## rhombohedral SrBi2ZrO6 (space group R3, No. 146), substitutional Sb impurity at the Bi site (Sb_Bi) (site 2 of 2), 1/8 substitution
r2SCAN+D3(BJ)-ATM results
substitution energy: -0.18 eV

## trigonal Pd2SbTe3 (space group P-3, No. 147), substitutional Nb impurity at the Sb site (Nb_Sb), 1/6 substitution
MS-PBEl results
remark: doubtful: it includes the strain energy of another functional's geometry
substitution energy: 2.02 eV

## chalcopyrite ZnSiAs2, substitutional Hg impurity at the Zn site (Hg_Zn), 1/16 substitution
r2SCAN+SOC results
remark: doubtful: it includes the strain energy of another functional's geometry
substitution energy: 0.95 eV

## monoclinic K2CdAsH (space group P2_1/m, No. 11), substitutional In impurity at the Cd site (In_Cd), 1/8 substitution
LDA results
remark: doubtful: it includes the strain energy of another functional's geometry
substitution energy: 0.74 eV

## CaLa2Se4 (space group I-42d), I substituting for Se, 1 in 16
r²SCAN results
substitution energy: 1.89 eV

## L12 TiPd3 (space group Pm-3m), Si substituting for Pd, 1 in 24
r²SCAN results
substitution energy: 1.61 eV

## hexagonal Mg4IrPtAl2 (space group P-6m2, No. 187), substitutional Pd impurity at the Pt site (Pd_Pt), 1/4 substitution
r²SCAN results
substitution energy: 1.01 eV

## FeGa (space group R-3m), Mg substituting for Fe (site 1 of 3), 1 in 13
PBEsol results
substitution energy: 1.56 eV